| formula | space group | case | functional | remark | result |
|---|---|---|---|---|---|
| amorphous Al$_2$O$_3$ film surface with an areal OH density of 7.2/nm² | - | reaction SiMe3Cl → SiC3H9* + Cl* (SiMe3Cl = chlorotrimethylsilane), 1.11 nm² slab cell, gas phase at 10 Pa | transition-state theory on HSE06-D3(BJ)//r2SCAN+rVV10 | r2SCAN+rVV10 missed its lab check on sticking probabilities; one patch of a glass that a learned potential made; the slab has a lower form; with estimated vibrations | decadic logarithm of the rate coefficient in s⁻¹ for reaction out of the adsorbed state at 250 °C 2.6 |
| amorphous InGaZnO4 (cooled at 3 K/ps) | - | O atom (bonded to 2 In, 1 Ga and 1 Zn; 2.93 Å from the defect) at interstitial H (charge -1; as a hydroxyl; nearest metals Zn at 2.3 Å, Zn at 2.5 Å, In at 2.6 Å, In at 2.6 Å and Ga at 3.0 Å) | r2SCAN | such values missed their lab check; a learned potential made the glass; it may ionize in a larger cell; metals trap two of the electrons, and in HSE06 such forms are almost never as stable as charge +1 | NQCC C_Q for ¹⁷O 1.13 MHz; quadrupole asymmetry parameter η 0.27 |
| a Si dangling bond (backed by three Si) near the interface of SiO2 on Si(001) | - | 0.7 Å into the Si from interface 2, total charge 0, reaction: Si• + H2 → Si-H + H | r2SCAN+rVV10 + transition-state theory with a kT/h prefactor | one path at one site in one model; the released atom ends up bonded, not free; an end point may not be fully relaxed; more than one step, with one saddle converged; the same calculation in HSE06 missed its lab check | order of magnitude, log10(k/s⁻¹), of the forward rate with zero-point vibrational energy correction at 125 °C -0.5; order of magnitude, log10(k/s⁻¹), of the forward rate with zero-point vibrational energy correction at 400 °C 5.2; log10(k$_{rev}$/s⁻¹) with zero-point energy correction at 125 °C 2.0; log10(k$_{rev}$/s⁻¹) with zero-point energy correction at 400 °C 6.7 |
| borophosphosilicate glass (BPSG) with 3 B and 2 P atoms per 14 Si atoms (Si$_{28}$B$_6$P$_4$O$_{75}$ cell) | - | one Xe atom, at one cell's bottleneck, in a ring of 7 Si, 1 B and 8 O atoms, centred 1.62 Å from the nearest atom of the undisturbed glass, closest contact Xe to B 2.68 Å, at the transition state | r2SCAN+rVV10 | the glass is a bond-switching model | highest harmonic frequency from the guest-only partial Hessian 170 cm^-1; harmonic wavenumber ν̃ of the 2nd highest guest mode in a rigid glass matrix 90 cm^-1 |
| rock-salt TiN | Fm$\bar{3}$m, No. 225 | $\mathrm{v_{Ti}}$-mediated $\mathrm{Au_{Ti}}$ diffusion, path: the lowest for long-range travel | r2SCAN | not checked against measurements | diffusion barrier 4.02 eV; activation volume for migration (positive when the barrier increases with pressure) 5.2 Å³; lowest slope of migration energy vs. tensile biaxial strain in the (001) plane among hop orientations -165 meV/%; highest slope of migration energy vs. tensile biaxial strain in the (001) plane among hop orientations -143 meV/%; min. dE_m/dε over orientations (uniaxial stress ∥ [100], tensile ε > 0) -67 meV/%; maximum strain derivative of the migration barrier over orientations, uniaxial stress along [100] (tensile strain positive) -50 meV/% |
| rocksalt-structured Al$_{0.67}$Sc$_{0.33}$N with substitutional Lu at a cation fraction of 16.7% | - | σ = 0, single SQS configuration, Al$_{24}$Sc$_{16}$Lu$_8$N$_{48}$ | r2SCAN+rVV10 | - | CN_eff(N) 5.6; average length of bonds to N 2.149 Å |
| beta-Si$_3$N$_4$ | - | silicon-vacancy pair ($\mathrm{Si_{N}}$–$\mathrm{v_{N}}$), charge +2, on the N site with 3 Si at 1.73 to 1.74 Å and the N site with 3 Si at 1.73 Å, atom: Si with 4 N at 1.68 to 1.94 Å, 2.6 Å from the defect | HSE06 ΔSCF on r2SCAN geometries | such values missed their lab check; the frozen core may make Si's shifts 10 to 20% too large | Si 2p binding energy shift with respect to the pristine bulk 1.36 eV |
| Bi at the fcc Al Σ7 (321)[$\bar{1}$11] symmetric tilt GB | - | A = 1.19 nm² per solute | r2SCAN | this method missed its lab check | solute binding energy at the most stable site relative to a substitutional site in bulk Al, negative if bound -1.29 eV |
| TaC | Fm$\bar{3}$m, No. 225 | randomly placed F atoms on C sites, 2.9 defects per 100 lattice sites, i.e. 6% of the C sublattice, static lattice, directionally averaged | PBEsol + Kubo-Greenwood | not checked against measurements | electrical resistivity in the T → 0 limit 52.2 μΩ cm; specific residual resistivity of the defects ρ$_0$/c 18 μΩ cm per % of sites |
| Y-doped, O-deficient Pca2_1 ZrO$_2$ with Y on 6.25% of cation sites and O vacancies on 1.56% (charge-compensating) plus 1.56% (uncompensated) of the O sites | - | unstressed, one Zr$_{30}$Y$_2$O$_{62}$ SQS, uniform polarization inversion, SA-type oxygen displacement across the cation planes, Pbcm structure on the path | LDA | not checked against measurements | barrier height for polarization switching 126.8 meV per formula unit; ΔE(reversed − initial), same dopant site occupancy 10.6 meV per formula unit; half the switched polarization along c 67.0 μC/cm2 |
| Ge(001)–SiO$_2$ interface | - | O atom (bonded to 1 Si at 1.60 Å and 1 Ge at 1.76 Å with an angle of 149°; 0.4 Å into the amorphous SiO2 from the interface) in a stack | HSE06 | one small model of the interface | ground-state intrinsic atomic orbital (IAO) charge on the oxygen atom -0.87 e |
| gas-phase reaction IrHF5 → IrF4 + HF | - | - | ωB97M-V//PBE0-D3(BJ) in PySCF | not checked against measurements; a lower saddle may have been missed | one-step enthalpic barrier at 298 K 63.8 kJ/mol |
| gas-phase reaction BEtCl2 → BEtCl + Cl | - | - | PBE0-D3(BJ) | not checked against measurements | bond dissociation enthalpy at 298 K 501.9 kJ/mol; entropy of reaction, ΔS$_{rxn}$ (T = 298 K, P = 1 bar) 141 J/(mol K) |
| Cl-terminated Si(100)-(2×1) (one Cl per dimer atom) | - | etch step (*Si)2(*SiCl)Si• + CH3F(g) → (*Si)2(*SiCl)SiF + CH3(g) (the dangling bond taking F from CH3F), 1.18 nm² slab model | RPBE//r2SCAN+rVV10 | r2SCAN+rVV10 missed its lab check on barriers; semilocal DFT tends to lower or remove radicals' barriers | activation energy E$_a$ with respect to the adsorbed reactant state 0.65 eV; TS energy relative to isolated reactants 0.69 eV; backward barrier from the surface-bound products 1.31 eV; maximum energy increase from any state to any later state along the reaction path, counting desorption 0.69 eV |
| gaseous Ru(OH)2 | - | name: dihydroxoruthenium | B2GP-PLYP-D3(BJ)//ωB97X-D3(BJ) | not checked against measurements; a ground state's spin is unsure | IE_ad 8.63 eV |
| bcc Mo(110) / 7 atomic planes of Ta-terminated WC-type TaN(0001) / bcc Mo(110) junction | - | listed bottom to top, 15:14:15 surface-cell match, strain ≤ 0.9%, close-packed rows parallel | r2SCAN | an idealized interface | areal Bader charge density of the bottom Mo -2.0 e/nm²; net Bader charge per unit area of the TaN 3.9 e/nm²; net Bader charge per unit area of the upper Mo -2.0 e/nm² |
| the gas-phase dissociative ionization e⁻ + TeS2 → TeS + S⁺ + 2 e⁻ | - | - | B2GP-PLYP-D3(BJ)//ωB97X-D3(BJ) | not checked against measurements | thermochemical onset at 0 K 12.81 eV |
| gas-phase dissociative electron attachment e⁻ + TMDSO → (CH3)2SiHOSiH(CH2)CH3 + H⁻ | - | parent molecule: 1,1,3,3-tetramethyldisiloxane | B2GP-PLYP-D3(BJ)//ωB97X-D3(BJ) | not checked against measurements | thermochemical onset at 0 K 3.72 eV |
| NiF adsorbate on a Ni/Si-terminated NiSi(010) slab (bulk axes b < a < c) | - | - | rev-vdW-DF2 | this method missed its lab check | formation energy E$_f$ with respect to solid nickel and gaseous HF and H$_2$ -0.71 eV |
| amorphous SiO$_2$ film surface with an areal OH density of 4.1/nm² | - | tricarbonyl(2,3-dimethylbutadiene)ruthenium adsorbed on a full inhibitor layer of butylphosphonic acid (bound by BuPO3H2 + OH* → PC4H10O3* + H2O; 3.4 per nm²), slab cell with a surface area of 1.45 nm² | r2SCAN+rVV10 | one patch of a glass that a learned potential made; the slab has a lower form | shortest distance from the molecule's H to an inhibitor's O 2.50 Å; precursor Ru height above the top non-hydrogen atom of the undisturbed layer 0.5 Å; Q$_{Bader}$(adsorbate) 0.00 e |
| gaseous W(CO)5(NCMe)⁻ | - | doublet, in loosely held pieces, anion of: (acetonitrile)pentacarbonyltungsten | ωB97X-D3(BJ) | - | net Hirshfeld charge on the W atom -0.05 e; Hirshfeld spin population on the W atom 0.35 |
| SiCl adsorbed on Rh(111) | - | lateral cell area: 1.01 nm² | rev-vdW-DF2 | - | WF at 1.0 per nm² 5.44 eV; average Bader charge per adsorbate at a coverage of 1.0 nm⁻² 0.79 e; WF at 3.0 per nm² 5.32 eV; average Bader charge per adsorbate at a coverage of 3.0 nm⁻² 0.81 e; WF at 4.0 per nm² 5.21 eV; average Bader charge per adsorbate at a coverage of 4.0 nm⁻² 0.82 e |
| dissociation of adsorbed CNH into CN* and H* on Si-terminated NiSi$_2$(111) | - | - | RPBE//rev-vdW-DF2 | - | activation energy from the adsorbed reactant 0.49 eV |
| intralayer Cr interstitial in free-standing monolayer 2H-WS$_2$ | - | - | HSE06 | the same atoms are lower as another defect; such sites, shapes and spins missed their lab check | separation between the Cr atom and its closest neighbour, S, for q = +1 2.19 Å; q$_{Bader}$(Cr), charge state +1 0.97 e; separation between the Cr atom and its closest neighbour, S, for q = 0 2.19 Å; q$_{Bader}$(Cr), charge state 0 0.99 e; separation between the Cr atom and its closest neighbour, W, for q = -1 2.19 Å; q$_{Bader}$(Cr), charge state -1 0.95 e |